Computed values

Calculations on IrNi3 [Pmm2] with r²SCAN yield a N(E_F) of 1.44 per eV per atom.
Calculations on CoRh2Sn [I4/mmm] with r²SCAN yield a N(E_F) of 0.35 per eV per atom.
Calculations on BaGe2Pd3 [P6/mmm] with r²SCAN yield a N(E_F) of 0.67 per eV per atom.
With r²SCAN, we obtain for CoGeNd [P4/nmm] a N(E_F) of 0.37 per eV per atom.
With r²SCAN, we obtain for Ag3AlGa4La2 [P-4m2] a N(E_F) of 0.40 per eV per atom.
With r²SCAN, we obtain for NdZn11 [I4_1/amd] a N(E_F) of 0.22 per eV per atom.
Calculations on CuMgPt2 [Cmmm] with r²SCAN yield a N(E_F) of 0.34 per eV per atom.
With r²SCAN, we obtain for AgMg2Zn3 [Fmmm] a N(E_F) of 0.24 per eV per atom.